[r2SCAN] B on Si's site with added H near the interface of nitrided SiO2 on the polar faces of 4H-SiC, 3.7 Å into the 4H-SiC from interface 1, the Si face, (0001), of 4H-SiC against nitrided SiO2 (remark: one site in one model; not checked against measurements): H trapping energy relative to the H interstitial 4.9 Å into 4H-SiC (positive = bound), EF = EV of 4H-SiC = 2.47 eV, H binding energy, interstitial reference 4.9 Å into the 4H-SiC (positive = bound), EF at the 4H-SiC midgap = 3.18 eV, energy to release H into an interstitial site 4.9 Å into 4H-SiC, Fermi level at the 4H-SiC conduction-band minimum = 0.75 eV